Simulation summary

When gaseous PH2(NEtMe) (name: (ethylmethylamino)phosphine) is calculated with ωB97M-V//ωB97X-D3(BJ), the energy of the relaxed cation relative to the cation at the neutral geometry is -0.79 eV.
When gaseous Rh(Me-amd)(CO)2 (name: dicarbonyl(N,N'-dimethylacetamidinato)rhodium) is calculated with ωB97M-V//ωB97X-D3(BJ), the energy of the relaxed cation relative to the cation at the neutral geometry is -0.39 eV.
We ran ωB97M-V//ωB97X-D3(BJ) on gaseous In(allyl)3 (name: tris(allyl)indium) and found that its energy of the relaxed cation relative to the cation at the neutral geometry is -0.86 eV and its ΔE for anion relaxation from the neutral equilibrium structure is -0.82 eV.
We ran ωB97M-V//ωB97X-D3(BJ) on gaseous GeF4(NHMe2) (name: (dimethylamine)tetrafluorogermanium) and found that its ΔE for relaxation of the cation from the neutral geometry to a weakly bound fragment complex is -2.80 eV.
When gaseous nBuSH (name: 1-butanethiol) is calculated with ωB97M-V//ωB97X-D3(BJ), the energy of the relaxed cation relative to the cation at the neutral geometry is -0.12 eV.
We ran ωB97M-V//ωB97X-D3(BJ) on gaseous CH2FCN (name: fluoroacetonitrile) and found that its energy of the relaxed cation relative to the cation at the neutral geometry is -0.26 eV.
We ran ωB97M-V//ωB97X-D3(BJ) on gaseous SiHBrI2 (name: bromodiiodosilane) and found that its E(cation//rearranged cation) − E(cation//neutral) is -0.49 eV and its ΔE for anion relaxation from the neutral equilibrium structure is -1.23 eV.
We ran ωB97M-V//ωB97X-D3(BJ) on gaseous InMe2(NH3) (name: amminedimethylindium) and found that its energy of the relaxed cation relative to the cation at the neutral geometry is -1.07 eV and its change in anion energy upon optimization from the neutral structure to loosely bound fragments is -0.50 eV.